TaSi$_4$C$_5$ (space group P3m1), germanium dopant on a silicon site (GeSi) (site 1 of 4), 1 of 16 replaced | PBEsol (remark: doubtful: the average over energy may be far from the value at the Fermi level itself, and can even change the other way) | average DOS within approximately ±0.4 eV of the Fermi level 0.187 states/eV per atom
rock-salt TaC (space group Fm-3m) | WC | average DOS within approximately ±0.4 eV of the Fermi level 0.318 states/eV per atom
In$_3$SbBi$_2$ (space group Pmm2), neutral missing indium atom (VIn) (site 3 of 4), supercell of 24 atoms | PBEsol (remark: doubtful) | average DOS within approximately ±0.4 eV of the Fermi level 0.405 states/eV per atom
B20 nickel monosilicide (space group P2$_1$3), neutral interstitial nitrogen atom (N$_{\mathrm{i}}$), supercell of 32 atoms | PBE | average DOS within approximately ±0.4 eV of the Fermi level 0.340 states/eV per atom